Computed values

Calculations on Ba2CuTeO6 (C2/m, monoclinic) with r²SCAN+U yield a crystal density of 6.56 g/cm^3 and an energy above the convex hull of competing phases of -20 meV atom⁻¹.
With hybrid DFT (HSE06), we obtain for Cs2AgNdBr6 (Fm-3m, cubic) (remark: 4f levels left out) a theoretical lowest direct bandgap of 4.77 eV and a theoretical energy gap including spin-orbit interaction of 4.51 eV.